1. amorphous Hf2Si2O5N2, one N2 molecule, at one cell's lowest site, centred 2.39 Å from the nearest atom of the undisturbed glass, closest contact N to Hf 2.45 Å: PBE0-D3(BJ) on r2SCAN+rVV10 geometries (remark: not checked against measurements; a learned potential made the glass) insertion energy (from the gas phase, negative when bound) 0.14 eV
2. tetragonal Al3Ru2 (space group I4/mmm), Pd_Al defect, the lowest of the inequivalent sites, rich limits set by the pure elements or spontaneous vacancies, ignoring other compounds: optB86b-vdW on r2SCAN geometries (remark: not checked against measurements) Pd impurity formation energy in the Ru-rich limit, referenced to bulk Pd 0.42 eV, Pd impurity formation energy in the Al-rich limit, referenced to bulk Pd 1.53 eV
3. ZrN (space group Fm-3m), interstitial O, most stable site, O next to 4 Zr and 4 N, O taken from O2 gas: r²SCAN (remark: not checked against measurements) E_sol (no ZPE) -0.82 eV, E_sol (with ZPE) -0.75 eV
4. an extra Ir atom in silicon-rich hydrogenated amorphous silicon nitride (SiN:H) with 13% H, charge -1, Fermi level at mid-gap, mean over cells' lowest sites: r2SCAN+rVV10 on r2SCAN geometries (remark: not checked against measurements; the glass is a bond-switching model) E_sol vs. bulk Ir 0.04 eV, dissolution energy with respect to a free Ir atom -7.53 eV
5. Ta2N (space group P-31m), Sb on N's site, the lowest of the inequivalent sites: RPBE on r2SCAN geometries (remark: not checked against measurements) solution energy of Sb relative to bulk Sb and N2 9.20 eV
6. TiSi2 (space group Cmcm), Li on Si's site, the lowest of the inequivalent sites, rich limits set by the pure elements or spontaneous vacancies, ignoring other compounds: optB86b-vdW on r2SCAN geometries (remark: not checked against measurements) Li impurity formation energy in the Ti-rich limit, referenced to bulk Li -0.69 eV, Li impurity formation energy in the Si-rich limit, referenced to bulk Li 0.16 eV
7. extra Y atom in OSG (SiCOH) with a methyl group on every Si, charge +2, Fermi level at mid-gap, mean over cells' lowest sites: r2SCAN+rVV10 on r2SCAN geometries (remark: not checked against measurements; the glass is a bond-switching model) E_sol vs. bulk Y 0.97 eV, dissolution energy with respect to a free Y atom -3.37 eV
8. cubic CoSi2 (cobalt disilicide) (space group Fm-3m), Sc_Co defect: r²SCAN (remark: not checked against measurements) solution energy of Sc relative to bulk Sc and bulk Co 2.97 eV
9. hexagonal AlNTi2 (space group P63/mmc), Ta_Al defect: r²SCAN (remark: not checked against measurements) solution energy of Ta relative to bulk Ta and bulk Al 1.20 eV
10. NbAl3 (space group I4/mmm), Fe on Nb's site: PBEsol on r2SCAN geometries (remark: not checked against measurements) solution energy of Fe relative to bulk Fe and bulk Nb 1.46 eV
11. cubic Al (aluminium) (space group Fm-3m), Cu_Al defect: optB86b-vdW on r2SCAN geometries (remark: not checked against measurements) E_sol(Cu) vs. bulk Cu -0.18 eV
12. interstitial Nb in amorphous Si3N4, charge +2, Fermi level at mid-gap, mean over cells' lowest sites: r²SCAN (remark: not checked against measurements; a learned potential made the glass; the guest binds to a flaw of the glass in some cells) E_sol vs. bulk Nb 1.77 eV, dissolution energy with respect to a free Nb atom -4.65 eV
13. hexagonal MoP (molybdenum monophosphide) (space group P-6m2), Cd_P defect: RPBE on r2SCAN geometries (remark: not checked against measurements) solution energy of Cd relative to bulk Cd and bulk P 3.87 eV
14. tetragonal W2N (ditungsten nitride) (space group I41/amd), Si_i defect: r²SCAN (remark: not checked against measurements; the host's order may not be its lowest; the ideal crystal is unstable in this method; a lower, disordered structure isn't counted) E_sol(Si) vs. bulk Si 4.60 eV
15. hexagonal NbB2 (space group P6/mmm), zinc on the boron site: r²SCAN (remark: not checked against measurements; the ideal crystal is unstable in this method) solution energy of Zn relative to bulk Zn and bulk B 2.61 eV
16. interstitial Ga in amorphous HfO2, charge +2, Fermi level at mid-gap, mean over cells' lowest sites: DD-PBE0 on r2SCAN geometries (remark: not checked against measurements; a learned potential made the glass; charge or spin leaves the guest in some cells) dissolution energy with respect to a free Ga atom -2.32 eV
17. cubic WN (tungsten mononitride) (space group Pm-3m), Nb_W defect, rich limits set by the pure elements or spontaneous vacancies, ignoring other compounds: RPBE on r2SCAN geometries (remark: not checked against measurements) Nb impurity formation energy in the W-rich limit, referenced to bulk Nb -0.83 eV, Nb impurity formation energy in the N-rich limit, referenced to bulk Nb -1.31 eV
18. orthorhombic RhSi (rhodium monosilicide) (space group Pnma), Mg_Si defect, rich limits set by the pure elements or spontaneous vacancies, ignoring other compounds: optB86b-vdW on r2SCAN geometries (remark: not checked against measurements) Mg impurity formation energy in the Rh-rich limit, referenced to bulk Mg -0.22 eV, Mg impurity formation energy in the Si-rich limit, referenced to bulk Mg 1.35 eV
19. orthorhombic Mo2C (molybdenum hemicarbide) (space group Pbcn), F_i defect, most stable site, F taken from HF with release of H2: r2SCAN+rVV10 on rescaled r2SCAN geometries (remark: not checked against measurements) E_sol (no ZPE) 3.08 eV, solution energy E_sol with r²SCAN ZPE 3.02 eV
20. hexagonal TaB2 (tantalum diboride) (space group P6/mmm), one Cl atom captured by the B monovacancy, Cl next to 1 B, including the vacancy's formation, Cl taken from HCl with release of H2, removed B referred to the pure element: r2SCAN+rVV10 on rescaled r2SCAN geometries (remark: not checked against measurements; the real crystal is probably full of vacancies, unlike this ideal one) E_sol (no ZPE) 8.98 eV, solution energy E_sol with r²SCAN ZPE 8.99 eV
21. orthorhombic IrSi (iridium monosilicide) (space group Pnma), Ni_Ir defect: optB86b-vdW on r2SCAN geometries (remark: not checked against measurements) solution energy of Ni relative to bulk Ni and bulk Ir 0.01 eV
22. NbSi2 (space group P6222), Be on Si's site, rich limits set by the pure elements or spontaneous vacancies, ignoring other compounds: PBEsol on r2SCAN geometries (remark: not checked against measurements) Be impurity formation energy in the Nb-rich limit, referenced to bulk Be -0.01 eV, Be impurity formation energy in the Si-rich limit, referenced to bulk Be 0.97 eV
23. SnO2 (amorphous), one N2 molecule, at one cell's lowest site, centred 2.63 Å from the nearest atom of the undisturbed glass, closest contact N to O 2.61 Å: PBE0-D3(BJ) on r2SCAN+rVV10 geometries (remark: not checked against measurements; a learned potential made the glass; for the intact gas, which may also react with the glass) insertion energy (from the gas phase, negative when bound) -0.03 eV
24. HfC (space group Fm-3m), In on C's site: RPBE on r2SCAN geometries (remark: not checked against measurements) dissolution energy of In with bulk In and diamond as reference states 6.60 eV
25. tetragonal N3Ta4 (space group I4/mmm), Au_i defect, vacancy-ordered rock-salt structure: RPBE on r2SCAN geometries (remark: not checked against measurements) E_sol(Au) vs. bulk Au 5.89 eV
26. amorphous TiSi2O6, one He atom, at one cell's lowest site, centred 2.98 Å from the nearest atom of the undisturbed glass, closest contact He to O 2.98 Å: r2SCAN+rVV10 (remark: not checked against measurements; a learned potential made the glass) insertion energy (from the gas phase, negative when bound) -0.04 eV, E_sol(with ZPE) − E_sol(without ZPE) 0.01 eV
27. interstitial Tl in amorphous Al2O3, charge 0, mean over cells' lowest sites: HSE06 on r2SCAN geometries (remark: not checked against measurements; a learned potential made the glass; charge or spin leaves the guest in some cells; an electronic state is unsure) dissolution energy with respect to a free Tl atom 1.08 eV
28. hexagonal MoC (molybdenum monocarbide) (space group P-6m2), Na_i defect: r²SCAN (remark: not checked against measurements) E_sol(Na) vs. bulk Na 10.45 eV
29. cubic Ta (elemental tantalum) (space group Im-3m), Rh_i defect: r²SCAN (remark: not checked against measurements) E_sol(Rh) vs. bulk Rh 2.60 eV
30. interstitial Pt in amorphous HfO2, charge +2, Fermi level at mid-gap, mean over cells' lowest sites: HSE06 on r2SCAN geometries (remark: not checked against measurements; a learned potential made the glass; the glass settled further in some cells) dissolution energy with respect to a free Pt atom -2.63 eV
31. hexagonal Ti5Si3 (pentatitanium trisilicide) (space group P63/mcm), Fe_Ti defect, the lowest of the inequivalent sites: PBEsol on r2SCAN geometries (remark: not checked against measurements) solution energy of Fe relative to bulk Fe and bulk Ti 0.61 eV
32. interstitial Mo in amorphous Hf2Si2O5N2, charge +1, Fermi level at mid-gap, mean over cells' lowest sites: r²SCAN (remark: not checked against measurements; a learned potential made the glass) E_sol vs. bulk Mo 2.75 eV, dissolution energy with respect to a free Mo atom -2.86 eV